Relaxed structures from a DFT study of an adatom of F on free-standing monolayer 2H-WTe2

They can include metastable forms and reference structures, such as a clean host or a free molecule. Learned potentials proposed many of the starting structures, and made any amorphous part.

A slab (FTe72W36, charge +1), relaxed in r2SCAN+rVV10:
109
Lattice="21.2283 0 0 -10.6142 18.3843 0 0 0 20" pbc="T T F"
Te 0.011 2.074 7.438
Te 17.679 2.076 7.437
Te 7.053 14.271 7.438
Te 10.638 14.272 7.438
Te -8.811 17.356 7.438
Te 5.272 17.355 7.437
Te 7.08 2.044 7.485
Te 10.611 2.044 7.486
Te 1.778 5.117 7.479
Te 5.311 5.108 7.485
Te 12.38 5.109 7.485
Te 15.914 5.118 7.478
Te -3.535 8.174 7.483
Te 0 8.174 7.484
Te 7.077 8.166 7.486
Te 10.615 8.166 7.485
Te -5.302 11.234 7.483
Te 1.766 11.234 7.484
Te 5.302 11.222 7.48
Te 12.39 11.222 7.479
Te -3.535 14.296 7.484
Te -0.001 14.296 7.484
Te -5.293 17.364 7.479
Te 1.756 17.364 7.479
Te 3.536 2.041 7.605
Te 14.154 2.042 7.605
Te -1.769 5.102 7.608
Te 8.846 5.106 7.584
Te 3.538 8.17 7.588
Te 14.154 8.171 7.587
Te -1.767 11.235 7.587
Te 8.846 11.236 7.605
Te -7.08 14.301 7.608
Te 3.542 14.3 7.609
Te -1.769 17.361 7.588
Te 8.845 17.363 7.676
W 7.009 0.041 9.319
W 10.682 0.041 9.319
W 0.228 0.131 9.302
W 17.462 0.132 9.299
W 19.459 2.928 9.31
W 8.845 2.988 9.32
W 1.668 3.118 9.315
W 5.385 3.108 9.319
W 12.305 3.109 9.319
W 16.024 3.119 9.314
W 3.541 6.048 9.32
W 14.15 6.049 9.319
W 0.088 6.174 9.317
W 7.011 6.165 9.32
W 10.68 6.165 9.32
W 17.604 6.175 9.317
W -1.768 9.112 9.32
W 8.846 9.101 9.319
W -5.235 9.233 9.319
W 1.699 9.232 9.32
W 5.377 9.229 9.32
W 12.315 9.229 9.319
W 3.542 12.157 9.318
W 14.15 12.157 9.317
W -3.606 12.296 9.32
W 0.071 12.296 9.32
W 6.978 12.316 9.316
W 10.713 12.316 9.315
W 8.846 15.056 9.3
W -1.768 15.238 9.32
W -5.223 15.372 9.318
W 1.686 15.372 9.318
W 5.425 15.387 9.31
W 12.266 15.387 9.31
W -7.079 18.269 9.316
W 3.541 18.268 9.315
Te 8.842 17.362 10.618
Te 3.535 2.04 11.029
Te 14.156 2.041 11.028
Te -1.769 5.097 11.022
Te 8.846 11.238 11.029
Te -7.084 14.303 11.022
Te 3.547 14.303 11.023
Te 8.846 5.106 11.056
Te 3.538 8.17 11.052
Te 14.154 8.171 11.051
Te -1.768 11.235 11.053
Te -1.769 17.362 11.052
Te 7.078 2.043 11.154
Te 10.612 2.044 11.154
Te 0.007 2.071 11.181
Te 17.683 2.071 11.18
Te 1.776 5.115 11.157
Te 5.31 5.107 11.154
Te 12.382 5.108 11.154
Te 15.916 5.115 11.156
Te -3.536 8.172 11.154
Te -0.001 8.172 11.154
Te 7.077 8.167 11.154
Te 10.615 8.167 11.154
Te -5.304 11.235 11.154
Te 1.768 11.235 11.155
Te 5.304 11.225 11.157
Te 12.389 11.225 11.156
Te -3.537 14.297 11.155
Te 0 14.297 11.155
Te 7.056 14.278 11.181
Te 10.636 14.278 11.18
Te -8.817 17.354 11.181
Te -5.296 17.363 11.157
Te 1.759 17.364 11.157
Te 5.28 17.355 11.18
F 8.825 17.359 12.563

A slab (FTe72W36, net moment 1 μB), relaxed in HSE06:
109
Lattice="21.1208 0 0 -10.5604 18.2912 0 0 0 20" pbc="T T F"
Te -0.007 2.014 7.433
Te 3.522 2.028 7.388
Te 7.041 2.03 7.393
Te 10.56 2.03 7.393
Te 14.079 2.028 7.389
Te 17.609 2.014 7.433
Te -1.76 5.073 7.393
Te 1.754 5.082 7.388
Te 5.278 5.076 7.39
Te 8.801 5.077 7.383
Te 12.324 5.076 7.39
Te 15.848 5.082 7.388
Te -3.517 8.129 7.392
Te -0.003 8.129 7.392
Te 3.517 8.129 7.382
Te 7.038 8.126 7.377
Te 10.564 8.126 7.377
Te 14.084 8.129 7.382
Te -5.278 11.182 7.39
Te -1.76 11.182 7.392
Te 1.758 11.182 7.39
Te 5.272 11.173 7.373
Te 8.801 11.178 7.374
Te 12.329 11.173 7.373
Te -7.043 14.235 7.397
Te -3.519 14.231 7.396
Te 0 14.231 7.396
Te 3.523 14.235 7.397
Te 7.024 14.221 7.356
Te 10.578 14.221 7.355
Te -8.819 17.294 7.418
Te -5.287 17.279 7.408
Te -1.76 17.275 7.398
Te 1.768 17.279 7.408
Te 5.3 17.294 7.419
Te 8.801 17.284 7.391
W 8.801 15.226 9.115
W 3.51 0.01 9.204
W 7.043 0.003 9.195
W 10.559 0.003 9.195
W 14.092 0.01 9.204
W 5.279 3.042 9.188
W 12.323 3.042 9.188
W -1.76 3.063 9.212
W 1.782 3.056 9.188
W 8.801 3.051 9.187
W 15.82 3.055 9.188
W -3.514 6.096 9.19
W -0.006 6.096 9.189
W 3.516 6.101 9.181
W 7.043 6.097 9.178
W 10.558 6.097 9.178
W 14.085 6.101 9.181
W -5.282 9.147 9.183
W 1.762 9.147 9.183
W 5.28 9.147 9.175
W 8.801 9.143 9.169
W 12.321 9.147 9.175
W -1.76 9.151 9.187
W -3.519 12.198 9.189
W -0.001 12.198 9.189
W 3.528 12.193 9.182
W 7.031 12.195 9.164
W 10.57 12.195 9.164
W 14.074 12.193 9.182
W -5.28 15.24 9.195
W -1.76 15.244 9.195
W 1.761 15.24 9.195
W -8.808 15.26 9.191
W 5.288 15.26 9.191
W 7.082 18.263 9.245
W 10.52 18.262 9.245
Te 3.523 2.042 10.999
Te 7.042 2.037 10.987
Te 10.559 2.037 10.987
Te 14.078 2.042 10.999
Te 0.023 2.057 10.995
Te 17.578 2.057 10.995
Te -1.76 5.093 11.002
Te 1.762 5.088 10.983
Te 5.281 5.085 10.974
Te 8.801 5.086 10.979
Te 12.32 5.085 10.974
Te 15.839 5.088 10.984
Te -3.522 8.134 10.981
Te 0.002 8.133 10.981
Te 3.524 8.132 10.977
Te 7.043 8.132 10.97
Te 10.558 8.132 10.97
Te 14.077 8.132 10.977
Te -5.285 11.179 10.979
Te -1.76 11.18 10.986
Te 1.765 11.179 10.979
Te 5.288 11.178 10.974
Te 8.801 11.181 10.956
Te 12.313 11.178 10.974
Te -7.05 14.222 10.983
Te -3.52 14.225 10.991
Te 0.001 14.225 10.991
Te 3.53 14.222 10.983
Te 7.064 14.233 10.957
Te 10.538 14.232 10.956
Te -8.796 17.267 11.012
Te -5.28 17.276 10.989
Te -1.76 17.276 10.992
Te 1.761 17.276 10.989
Te 5.277 17.267 11.012
Te 8.801 17.308 11.114
F 19.362 0.44 12.645

A slab (FTe72W36, net moment 1 μB), relaxed in HSE06:
109
Lattice="21.1208 0 0 -10.5604 18.2912 0 0 0 20" pbc="T T F"
Te 0 2.022 7.427
Te 3.515 2.04 7.411
Te 7.037 2.03 7.427
Te 10.561 2.031 7.42
Te 14.084 2.03 7.428
Te 17.605 2.04 7.411
Te -1.757 5.078 7.436
Te 1.756 5.078 7.434
Te 5.279 5.086 7.42
Te 8.8 5.081 7.42
Te 12.321 5.081 7.42
Te 15.842 5.086 7.421
Te -3.518 8.131 7.43
Te 0 8.133 7.428
Te 3.517 8.13 7.43
Te 7.035 8.128 7.421
Te 10.56 8.133 7.427
Te 14.085 8.128 7.421
Te -5.281 11.182 7.435
Te -1.757 11.176 7.429
Te 1.757 11.176 7.429
Te 5.281 11.183 7.435
Te 8.791 11.178 7.412
Te 12.329 11.178 7.412
Te -7.049 14.231 7.427
Te -3.525 14.224 7.436
Te 0 14.223 7.43
Te 3.524 14.225 7.435
Te 7.048 14.231 7.427
Te 10.561 14.239 7.441
Te -8.811 17.269 7.438
Te -5.275 17.267 7.409
Te -1.756 17.271 7.42
Te 1.756 17.271 7.421
Te 5.276 17.267 7.412
Te 8.811 17.269 7.442
W 0.003 0.002 9.247
W 3.528 0.003 9.195
W 10.56 0.001 9.22
W 17.592 0.006 9.198
W 1.754 3.036 9.223
W 8.803 3.05 9.216
W 19.365 3.034 9.224
W 5.27 3.056 9.214
W 12.318 3.05 9.217
W 15.851 3.055 9.215
W 0.001 6.107 9.228
W 3.523 6.096 9.223
W 7.041 6.096 9.219
W 10.56 6.095 9.217
W 14.079 6.096 9.22
W 17.597 6.097 9.224
W -1.758 9.146 9.228
W 1.758 9.146 9.228
W 5.282 9.144 9.224
W 15.839 9.144 9.224
W 8.789 9.151 9.215
W 12.331 9.151 9.215
W -7.049 12.205 9.224
W -3.512 12.188 9.228
W 0 12.192 9.228
W 3.511 12.189 9.228
W 7.049 12.206 9.224
W 10.56 12.184 9.198
W -8.797 15.244 9.247
W -5.295 15.246 9.224
W -1.759 15.246 9.223
W 1.759 15.245 9.224
W 5.294 15.244 9.225
W 8.797 15.24 9.247
W -3.519 18.278 9.214
W 3.519 18.278 9.215
Te 0 2.031 11.039
Te 3.518 2.017 11.011
Te 7.035 2.029 11.003
Te 10.56 2.034 11.015
Te 14.085 2.03 11.004
Te 17.602 2.019 11.014
Te -1.761 5.075 11.015
Te 1.761 5.075 11.016
Te 5.282 5.078 11.019
Te 8.801 5.08 11.015
Te 12.319 5.08 11.016
Te 15.839 5.079 11.019
Te -3.522 8.128 11.021
Te 0 8.132 11.029
Te 3.522 8.128 11.021
Te 7.042 8.129 11.019
Te 10.56 8.134 11.005
Te 14.078 8.129 11.019
Te -5.286 11.18 11.017
Te -1.758 11.176 11.029
Te 1.758 11.176 11.029
Te 5.285 11.18 11.016
Te 8.811 11.186 11.014
Te 12.309 11.186 11.013
Te -7.041 14.228 11.038
Te -3.525 14.23 11.015
Te 0 14.229 11.021
Te 3.524 14.23 11.017
Te 7.041 14.227 11.039
Te 10.561 14.222 11.045
Te -8.797 17.276 11.049
Te -5.294 17.281 11.013
Te -1.761 17.277 11.019
Te 1.761 17.277 11.019
Te 5.293 17.28 11.013
Te 8.796 17.278 11.044
F 10.575 16.266 12.591

A slab (FTe72W36, charge -1), relaxed in r2SCAN+rVV10:
109
Lattice="21.2283 0 0 -10.6142 18.3843 0 0 0 20" pbc="T T F"
Te 0.002 2.028 7.411
Te 3.532 2.047 7.39
Te 7.073 2.041 7.395
Te 10.615 2.04 7.394
Te 14.157 2.041 7.395
Te 17.699 2.047 7.388
Te -1.764 5.103 7.4
Te 1.766 5.103 7.399
Te 5.305 5.107 7.395
Te 8.844 5.107 7.396
Te 12.386 5.107 7.394
Te 15.926 5.108 7.394
Te -3.535 8.171 7.397
Te 0.001 8.17 7.398
Te 3.537 8.171 7.399
Te 7.074 8.172 7.395
Te 10.615 8.174 7.393
Te 14.156 8.173 7.396
Te -5.307 11.24 7.398
Te -1.768 11.235 7.399
Te 1.77 11.235 7.398
Te 5.309 11.239 7.397
Te 8.839 11.238 7.389
Te 12.392 11.238 7.388
Te -7.088 14.306 7.413
Te -3.542 14.297 7.399
Te 0.001 14.297 7.397
Te 3.544 14.297 7.399
Te 7.09 14.306 7.41
Te 10.616 14.311 7.406
Te -8.854 17.357 7.406
Te -5.305 17.355 7.388
Te -1.769 17.359 7.396
Te 1.77 17.359 7.394
Te 5.308 17.355 7.387
Te 8.858 17.357 7.408
W 3.539 -0.002 9.177
W 17.69 0 9.176
W -1.767 3.063 9.198
W 1.768 3.065 9.199
W 5.304 3.064 9.19
W 8.846 3.062 9.191
W 12.384 3.063 9.19
W 15.928 3.064 9.189
W -3.535 6.128 9.194
W 0.002 6.13 9.198
W 3.536 6.127 9.195
W 7.074 6.129 9.193
W 10.616 6.129 9.19
W 14.156 6.128 9.192
W -5.303 9.195 9.194
W -1.767 9.191 9.196
W 1.768 9.193 9.196
W 5.307 9.195 9.194
W 8.844 9.195 9.189
W 12.385 9.197 9.189
W -7.074 12.255 9.198
W -3.536 12.255 9.197
W 0.002 12.256 9.196
W 3.538 12.254 9.196
W 7.075 12.256 9.197
W 10.616 12.257 9.176
W -5.304 15.32 9.198
W -1.769 15.316 9.194
W 1.77 15.318 9.193
W 5.309 15.32 9.197
W 8.862 15.328 9.221
W 12.367 15.331 9.222
W -3.541 18.38 9.19
W 0.002 18.382 9.192
W 3.542 18.378 9.188
W 10.618 18.366 9.223
Te 0.001 2.036 11.003
Te 3.535 2.029 10.987
Te 7.073 2.04 10.986
Te 10.615 2.042 10.989
Te 14.158 2.04 10.983
Te 17.695 2.029 10.988
Te -1.768 5.104 10.994
Te 1.77 5.105 10.996
Te 5.306 5.103 10.991
Te 8.846 5.107 10.988
Te 12.385 5.107 10.988
Te 15.924 5.103 10.99
Te -3.538 8.17 10.992
Te 0.001 8.171 10.996
Te 3.54 8.171 10.992
Te 7.079 8.174 10.989
Te 10.615 8.175 10.985
Te 14.151 8.174 10.988
Te -5.308 11.236 10.995
Te -1.767 11.235 10.994
Te 1.77 11.235 10.995
Te 5.31 11.236 10.995
Te 8.855 11.245 10.986
Te 12.375 11.244 10.988
Te -7.081 14.302 11.001
Te -3.539 14.299 10.995
Te 0.001 14.299 10.993
Te 3.541 14.299 10.993
Te 7.082 14.301 11.001
Te 10.615 14.295 11.031
Te -8.842 17.363 11.034
Te -5.32 17.366 10.989
Te -1.772 17.362 10.989
Te 1.774 17.362 10.989
Te 5.321 17.366 10.987
Te 8.843 17.364 11.029
F 10.624 16.347 12.613

A slab (FTe72W36, charge -1), relaxed in r2SCAN+rVV10:
109
Lattice="21.2283 0 0 -10.6142 18.3843 0 0 0 20" pbc="T T F"
Te -0.005 2.029 7.405
Te 3.512 2.028 7.404
Te 7.063 2.026 7.385
Te 10.599 2.03 7.394
Te 14.138 2.03 7.397
Te 17.674 2.026 7.387
Te -1.777 5.103 7.39
Te 1.754 5.084 7.409
Te 5.286 5.103 7.387
Te 8.827 5.096 7.394
Te 12.368 5.096 7.393
Te 15.91 5.096 7.393
Te -3.549 8.164 7.395
Te -0.01 8.16 7.399
Te 3.519 8.161 7.401
Te 7.057 8.164 7.394
Te 10.597 8.163 7.393
Te 14.139 8.163 7.395
Te -5.318 11.229 7.395
Te -1.781 11.228 7.401
Te 1.754 11.227 7.402
Te 5.29 11.228 7.399
Te 8.826 11.229 7.397
Te 12.368 11.23 7.392
Te -7.083 14.294 7.388
Te -3.552 14.295 7.399
Te -0.014 14.29 7.402
Te 3.523 14.29 7.404
Te 7.061 14.295 7.399
Te 10.591 14.294 7.386
Te -8.86 17.366 7.404
Te -5.334 17.361 7.409
Te -1.787 17.351 7.402
Te 1.754 17.351 7.399
Te 5.296 17.352 7.4
Te 8.842 17.361 7.411
W 0.002 0.001 9.22
W 3.507 0 9.219
W 1.754 3.038 9.219
W 8.827 3.05 9.188
W 5.293 3.055 9.173
W 12.367 3.054 9.192
W 15.911 3.052 9.189
W 19.443 3.054 9.176
W -0.012 6.121 9.197
W 3.522 6.119 9.197
W 7.056 6.121 9.188
W 10.599 6.12 9.189
W 14.138 6.118 9.19
W 17.679 6.12 9.189
W -1.781 9.183 9.196
W 1.753 9.186 9.2
W 5.291 9.185 9.196
W 8.827 9.183 9.192
W 12.367 9.185 9.189
W 15.91 9.185 9.192
W -0.013 12.249 9.2
W 3.523 12.247 9.2
W -3.551 12.251 9.196
W 7.058 12.251 9.196
W 10.599 12.253 9.188
W 14.139 12.251 9.188
W -5.32 15.313 9.197
W -1.783 15.309 9.2
W 1.753 15.312 9.2
W 5.292 15.311 9.2
W 8.83 15.31 9.197
W 12.367 15.312 9.174
W -3.554 18.376 9.197
W -0.014 18.374 9.196
W 3.523 18.371 9.196
W 7.06 18.377 9.197
Te -0.017 2.035 11.029
Te 3.525 2.035 11.028
Te 7.047 2.038 10.986
Te 10.594 2.035 10.99
Te 14.141 2.035 10.988
Te 17.689 2.037 10.988
Te -1.78 5.085 10.985
Te 1.755 5.091 11.001
Te 5.288 5.084 10.985
Te 8.826 5.096 10.982
Te 12.368 5.098 10.988
Te 15.91 5.096 10.985
Te -3.551 8.158 10.99
Te -0.014 8.159 10.996
Te 3.523 8.159 10.995
Te 7.06 8.158 10.99
Te 10.599 8.162 10.987
Te 14.137 8.163 10.986
Te -5.325 11.23 10.989
Te -1.785 11.226 10.994
Te 1.754 11.226 10.999
Te 5.294 11.225 10.996
Te 8.833 11.23 10.987
Te 12.368 11.231 10.985
Te -7.101 14.301 10.984
Te -3.556 14.292 10.997
Te -0.015 14.291 10.999
Te 3.523 14.29 10.998
Te 7.064 14.292 10.997
Te 10.61 14.301 10.987
Te -8.86 17.353 11.03
Te -5.328 17.358 11.001
Te -1.787 17.356 10.994
Te 1.754 17.356 10.996
Te 5.295 17.356 10.996
Te 8.837 17.357 10.999
F 1.758 1.007 12.615

A slab (FTe72W36, charge -1), relaxed in HSE06:
109
Lattice="21.1208 0 0 -10.5604 18.2912 0 0 0 20" pbc="T T F"
Te 0 2.019 7.405
Te 3.513 2.037 7.384
Te 7.038 2.03 7.389
Te 10.561 2.03 7.389
Te 14.084 2.03 7.39
Te 17.608 2.037 7.384
Te -1.756 5.079 7.396
Te 1.756 5.079 7.395
Te 5.277 5.083 7.39
Te 8.799 5.082 7.39
Te 12.323 5.082 7.39
Te 15.844 5.083 7.391
Te -3.518 8.131 7.396
Te 0 8.13 7.397
Te 3.518 8.131 7.396
Te 7.037 8.132 7.391
Te 10.56 8.133 7.389
Te 14.084 8.132 7.393
Te -5.279 11.182 7.395
Te -1.76 11.178 7.399
Te 1.76 11.178 7.398
Te 5.28 11.182 7.395
Te 8.793 11.182 7.385
Te 12.328 11.182 7.384
Te -7.052 14.233 7.407
Te -3.523 14.224 7.395
Te 0 14.224 7.395
Te 3.524 14.224 7.396
Te 7.052 14.233 7.406
Te 10.561 14.24 7.399
Te -8.811 17.268 7.399
Te -5.279 17.267 7.382
Te -1.76 17.271 7.392
Te 1.761 17.271 7.391
Te 5.28 17.267 7.383
Te 8.812 17.268 7.402
W 10.561 -0.002 9.185
W 17.601 -0.001 9.169
W -1.759 3.048 9.19
W 1.759 3.05 9.19
W 5.277 3.048 9.181
W 8.8 3.047 9.183
W 12.321 3.049 9.183
W 15.846 3.048 9.182
W -3.518 6.098 9.189
W 0.001 6.099 9.193
W 3.518 6.097 9.189
W 7.038 6.098 9.185
W 10.561 6.098 9.183
W 14.083 6.097 9.186
W -5.277 9.148 9.189
W -1.759 9.145 9.193
W 1.758 9.146 9.193
W 5.279 9.148 9.189
W 8.799 9.149 9.182
W 12.321 9.15 9.182
W -7.038 12.193 9.19
W -3.52 12.193 9.193
W 0.001 12.194 9.193
W 3.519 12.192 9.193
W 7.038 12.194 9.19
W 10.561 12.197 9.169
W -5.278 15.243 9.19
W -1.76 15.239 9.189
W 1.76 15.24 9.189
W 5.28 15.243 9.19
W 8.816 15.25 9.213
W 12.305 15.252 9.213
W -7.041 18.289 9.168
W -3.523 18.288 9.181
W 3.523 18.287 9.182
W 10.563 18.274 9.213
Te 0.001 2.027 10.991
Te 3.517 2.018 10.975
Te 7.036 2.03 10.975
Te 10.561 2.032 10.979
Te 14.085 2.03 10.974
Te 17.605 2.018 10.977
Te -1.76 5.078 10.986
Te 1.76 5.078 10.987
Te 5.279 5.076 10.98
Te 8.8 5.081 10.977
Te 12.321 5.081 10.979
Te 15.842 5.077 10.981
Te -3.521 8.129 10.986
Te 0 8.129 10.989
Te 3.522 8.128 10.985
Te 7.043 8.133 10.98
Te 10.56 8.134 10.976
Te 14.078 8.133 10.979
Te -5.283 11.179 10.987
Te -1.76 11.178 10.988
Te 1.761 11.178 10.989
Te 5.283 11.179 10.987
Te 8.811 11.188 10.976
Te 12.31 11.188 10.977
Te -7.044 14.23 10.989
Te -3.523 14.228 10.986
Te 0 14.228 10.986
Te 3.523 14.228 10.986
Te 7.045 14.229 10.991
Te 10.561 14.224 11.021
Te -8.798 17.276 11.021
Te -5.294 17.279 10.977
Te -1.764 17.276 10.979
Te 1.764 17.276 10.98
Te 5.294 17.279 10.978
Te 8.799 17.276 11.019
F 10.568 16.262 12.618

A slab (FTe72W36, charge -2, net moment 1 μB), relaxed in r2SCAN+rVV10:
109
Lattice="21.2283 0 0 -10.6142 18.3843 0 0 0 20" pbc="T T F"
Te -0.002 2.026 7.389
Te 3.529 2.044 7.365
Te 7.071 2.04 7.371
Te 10.612 2.04 7.37
Te 14.155 2.04 7.37
Te 17.697 2.044 7.367
Te -1.766 5.103 7.376
Te 1.763 5.103 7.377
Te 5.302 5.107 7.373
Te 8.841 5.107 7.368
Te 12.384 5.107 7.372
Te 15.923 5.107 7.371
Te -3.538 8.171 7.379
Te -0.002 8.17 7.379
Te 3.534 8.171 7.376
Te 7.072 8.173 7.374
Te 10.613 8.175 7.373
Te 14.153 8.173 7.369
Te -5.309 11.24 7.379
Te -1.771 11.234 7.377
Te 1.768 11.235 7.381
Te 5.306 11.24 7.377
Te 8.838 11.239 7.361
Te 12.387 11.24 7.366
Te -7.092 14.307 7.388
Te -3.544 14.296 7.377
Te -0.002 14.296 7.379
Te 3.541 14.296 7.374
Te 7.089 14.306 7.394
Te 10.613 14.311 7.383
Te -8.859 17.356 7.381
Te -5.311 17.354 7.367
Te -1.772 17.358 7.371
Te 1.769 17.358 7.374
Te 5.308 17.354 7.364
Te 8.855 17.356 7.377
W -1.77 3.064 9.171
W 1.768 3.063 9.171
W 5.299 3.061 9.162
W 8.843 3.065 9.163
W 12.383 3.062 9.163
W 15.925 3.063 9.162
W -3.537 6.124 9.169
W -0.002 6.128 9.173
W 3.533 6.128 9.169
W 7.074 6.127 9.165
W 10.61 6.126 9.163
W 14.154 6.131 9.165
W -1.768 9.194 9.173
W 1.767 9.191 9.173
W 5.303 9.195 9.169
W 8.841 9.203 9.162
W 12.388 9.198 9.162
W 15.917 9.193 9.169
W 7.079 12.249 9.172
W -3.537 12.256 9.173
W -0.004 12.253 9.174
W 3.538 12.259 9.173
W 10.609 12.257 9.152
W 14.149 12.258 9.172
W -5.309 15.318 9.172
W -1.774 15.319 9.169
W 1.773 15.315 9.169
W 5.3 15.322 9.171
W 8.865 15.336 9.195
W 12.365 15.331 9.195
W -7.083 18.382 9.151
W -3.542 18.379 9.162
W -0.003 18.381 9.166
W 3.544 18.379 9.162
W 7.08 18.378 9.15
W 10.61 18.361 9.195
Te -0.002 2.034 10.97
Te 3.532 2.028 10.959
Te 7.071 2.04 10.954
Te 10.612 2.042 10.957
Te 14.155 2.04 10.955
Te 17.693 2.027 10.956
Te -1.771 5.102 10.967
Te 1.767 5.103 10.967
Te 5.304 5.102 10.959
Te 8.843 5.106 10.959
Te 12.382 5.106 10.956
Te 15.921 5.102 10.96
Te -3.542 8.169 10.962
Te -0.002 8.169 10.968
Te 3.538 8.169 10.965
Te 7.078 8.174 10.958
Te 10.613 8.175 10.952
Te 14.147 8.173 10.963
Te -5.312 11.236 10.965
Te -1.771 11.235 10.971
Te 1.769 11.235 10.967
Te 5.309 11.236 10.967
Te 8.854 11.244 10.963
Te 12.371 11.245 10.958
Te -7.085 14.303 10.973
Te -3.543 14.3 10.967
Te -0.002 14.301 10.963
Te 3.54 14.3 10.97
Te 7.081 14.302 10.966
Te 10.612 14.296 11.001
Te -8.847 17.364 11.004
Te -5.323 17.366 10.957
Te -1.775 17.364 10.961
Te 1.773 17.363 10.958
Te 5.321 17.366 10.959
Te 8.844 17.363 11.009
F 10.605 16.35 12.639

A slab (FTe72W36, charge +1, net moment 2 μB), relaxed in HSE06:
109
Lattice="21.1208 0 0 -10.5604 18.2912 0 0 0 20" pbc="T T F"
Te -0.006 2.014 7.447
Te 3.522 2.026 7.402
Te 7.039 2.03 7.407
Te 10.563 2.03 7.407
Te 14.08 2.026 7.402
Te 17.607 2.013 7.446
Te -1.76 5.072 7.409
Te 1.752 5.083 7.401
Te 5.279 5.076 7.403
Te 8.801 5.075 7.397
Te 12.323 5.076 7.402
Te 15.85 5.083 7.401
Te -3.518 8.129 7.405
Te -0.001 8.129 7.405
Te 3.516 8.127 7.398
Te 7.036 8.126 7.388
Te 10.565 8.126 7.388
Te 14.085 8.127 7.398
Te -5.276 11.183 7.401
Te -1.76 11.18 7.408
Te 1.756 11.183 7.401
Te 5.273 11.173 7.383
Te 8.801 11.174 7.386
Te 12.329 11.173 7.384
Te -7.042 14.233 7.41
Te -3.521 14.232 7.408
Te 0.001 14.232 7.408
Te 3.522 14.232 7.41
Te 7.022 14.219 7.365
Te 10.58 14.219 7.365
Te -8.82 17.294 7.433
Te -5.285 17.279 7.419
Te -1.76 17.274 7.412
Te 1.765 17.279 7.419
Te 5.299 17.293 7.432
Te 8.8 17.28 7.403
W 8.801 15.217 9.126
W 3.513 0.007 9.219
W 7.044 0.003 9.209
W 10.557 0.003 9.209
W 14.088 0.007 9.218
W 5.275 3.044 9.204
W 8.801 3.047 9.202
W 12.327 3.044 9.203
W -1.76 3.059 9.228
W 1.785 3.058 9.204
W 15.817 3.058 9.203
W -3.512 6.099 9.206
W -0.007 6.099 9.206
W 3.516 6.094 9.197
W 7.044 6.1 9.193
W 10.557 6.1 9.193
W 14.085 6.094 9.196
W -1.76 9.145 9.203
W 5.28 9.149 9.189
W 8.801 9.136 9.182
W 12.321 9.149 9.189
W -5.281 9.15 9.198
W 1.762 9.15 9.198
W -3.519 12.201 9.204
W -0.001 12.2 9.204
W 3.527 12.187 9.195
W 7.032 12.195 9.176
W 10.569 12.195 9.176
W 14.075 12.187 9.196
W -5.281 15.242 9.209
W -1.76 15.24 9.209
W 1.761 15.242 9.209
W -8.807 15.258 9.205
W 5.287 15.258 9.205
W 7.084 18.263 9.26
W 10.516 18.264 9.26
Te 3.524 2.039 11.016
Te 7.04 2.037 11.003
Te 10.561 2.037 11.003
Te 14.078 2.039 11.016
Te 0.025 2.057 11.011
Te 17.576 2.057 11.011
Te -1.76 5.092 11.019
Te 1.761 5.089 11.002
Te 5.283 5.085 10.992
Te 8.801 5.085 10.995
Te 12.319 5.085 10.992
Te 15.841 5.089 11.002
Te -3.523 8.135 11
Te 0.004 8.135 11
Te 3.524 8.131 10.991
Te 7.042 8.133 10.988
Te 10.56 8.133 10.987
Te 14.077 8.131 10.991
Te -5.283 11.18 10.997
Te -1.76 11.179 11
Te 1.764 11.181 10.997
Te 5.289 11.178 10.99
Te 8.801 11.178 10.968
Te 12.312 11.178 10.99
Te -7.049 14.22 10.997
Te -3.522 14.226 11.008
Te 0.002 14.226 11.008
Te 3.529 14.22 10.997
Te 7.062 14.229 10.971
Te 10.539 14.23 10.972
Te -8.797 17.266 11.026
Te -5.278 17.275 11.007
Te -1.76 17.274 11.008
Te 1.758 17.275 11.007
Te 5.277 17.266 11.026
Te 8.8 17.305 11.127
F 19.361 0.432 12.635
